Simulation summary

At the DFT-r2SCAN level, an In atom (bonded to 5 O; 3.50 Å from the defect) at interstitial H (charge -1; as H on metal; nearest metals In at 1.8 Å, Ga at 2.8 Å, In at 3.1 Å, In at 3.1 Å and Zn at 3.2 Å) in low-density a-InGaZnO4 model with ρ = 4.75 g·cm⁻³ (remark: such values missed their lab check, which had only other elements; a learned potential made the glass; usually not the lowest form at this charge) shows a quadrupole coupling C_Q of ¹¹⁵In of 258 MHz and a field-gradient asymmetry η of 0.31.